Simulation summary

compound; space group; functional; result
SrAg2MnV2O8; C2/c; r2SCAN+U; "mean Bader basin volume V_Bader of Ag 18.3 Å^3; mean Bader basin volume V_Bader of Sr 17.1 Å^3; mean Bader basin volume V_Bader of Mn 9.4 Å^3; mean Bader basin volume V_Bader of V 7.2 Å^3; mean Bader basin volume V_Bader of O 13.9 Å^3"
Cs4AtCl3; Cmmm; r2SCAN+rVV10; "mean Bader basin volume V_Bader of Cs 40.9 Å^3; mean Bader basin volume V_Bader of At 64.2 Å^3; mean Bader basin volume V_Bader of Cl 41.6 Å^3"
Tl2SrNpSe4; P2/m; r2SCAN+rVV10; "mean Bader basin volume V_Bader of Tl 31.8 Å^3; mean Bader basin volume V_Bader of Sr 19.1 Å^3; mean Bader basin volume V_Bader of Np 20.9 Å^3; mean Bader basin volume V_Bader of Se 35.0 Å^3"
Sr6La3Cu3Ti3O20; Cm; DFT (r2SCAN); "mean Bader basin volume V_Bader of Sr 16.0 Å^3; mean Bader basin volume V_Bader of La 18.0 Å^3; mean Bader basin volume V_Bader of Cu 9.3 Å^3; mean Bader basin volume V_Bader of Ti 6.6 Å^3; mean Bader basin volume V_Bader of O 12.9 Å^3"
Er5S7; C2/m; DFT (r2SCAN); "mean Bader basin volume V_Bader of Er 14.9 Å^3; mean Bader basin volume V_Bader of S 27.1 Å^3"
SrIr2Si2; P4/nmm; DFT (r2SCAN); "mean Bader basin volume V_Bader of Sr 16.1 Å^3; mean Bader basin volume V_Bader of Ir 24.1 Å^3; mean Bader basin volume V_Bader of Si 11.9 Å^3"
Ca3NiCu; P2_1/m; DFT (r2SCAN); "mean Bader basin volume V_Bader of Ca 17.6 Å^3; mean Bader basin volume V_Bader of Ni 29.5 Å^3; mean Bader basin volume V_Bader of Cu 46.5 Å^3"
Ti2NiPd9; P4/mmm; DFT (r2SCAN); "mean Bader basin volume V_Bader of Ti 9.5 Å^3; mean Bader basin volume V_Bader of Ni 11.7 Å^3; mean Bader basin volume V_Bader of Pd 16.1 Å^3"